{"formula": "Ho2O2S", "sg": "P-3m1", "xc": "rSCAN", "calculated band gap [eV]": 1.85}
{"formula": "α-quartz silica", "sg": "P3221, trigonal", "case": "-2% [0001] uniaxial strain", "xc": "HSE06@PBE", "calculated band gap [eV]": 7.70, "measured": "unstrained SiO2 (quartz, P3121): band gap = 9.3 eV (single crystal, 298 K, indirect)"}
{"formula": "PbTiN2", "sg": "P-6m2", "xc": "LDA", "calculated band gap [eV]": 0.00}
{"formula": "In3SbS3", "sg": "R3c, rhombohedral", "case": "with the lattice vectors of Ag3SbS3", "xc": "PBE", "calculated band gap [eV]": 0.70}
{"formula": "LuSiGeNbO8", "sg": "I-4m2, tetragonal", "case": "with the lattice vectors of LaSiGeNbO8", "xc": "r2SCAN", "calculated band gap [eV]": 2.93}
{"formula": "SiGe", "sg": "Pmma, orthorhombic", "case": "ε_biax = +3% in the (010) plane", "xc": "HSEsol", "calculated band gap [eV]": 0.37, "measured": "Si0.5Ge0.5 (alloy, amorphous): optical gap = 1.45 eV (film, hydrogenated a-Si,Ge:H, about 50 at.% Ge, glow discharge, Tauc plot)"}
{"formula": "LiInCl2", "sg": "P4/mmm", "xc": "HSE06", "calculated band gap [eV]": 2.35}
{"formula": "SiCO4", "sg": "Cmmm, orthorhombic", "case": "at 3 GPa", "xc": "PBE+D3(BJ)", "remark": "doubtful", "calculated band gap [eV]": 2.27}